First-principles data

r2SCAN run on cubic lead hexafluorozirconate (PbZrF6) (Fm-3m) finished: electrons per atom (filled shells, F 2p) = 5.6, band centre from the valence band top (filled shells, F 2p) = -2.48 eV
r2SCAN+SOC run on trigonal ThAgKCl6 (P-31c) finished: valence spin splitting = 0.00 meV, valence spin splitting coefficient α = 0.00 eV Å, conduction spin splitting = 0.00 meV, conduction spin splitting coefficient α = 0.00 eV Å
r2SCAN+rVV10 run on tetragonal NbKCs2Po4 (I-42m) finished: hole mass (in the ab plane) = 0.73 m_e, hole mass (along c) = 1.2 m_e
r2SCAN+rVV10 run on orthorhombic Ag2CsPS4 (I222) finished: mean electron effective mass = 0.43 electron masses